First-principles data

carbon (Fd-3m, cubic), C-Ge pair (C_i–Ge_C), charge -1, spin 1/2, about Cs symmetry, nucleus: C with 4 C at 1.44 to 1.60 Å, 2.26 Å from the atom with the most spin, mean of 2 alike by DD-PBE0 on HSE06 geometries → isotropic ¹³C hyperfine coupling a 32.4 MHz, axial ¹³C hyperfine coupling b (A∥ = a + 2b) 3.38 MHz, net spin on the atom (in its Voronoi cell) 0.028 electrons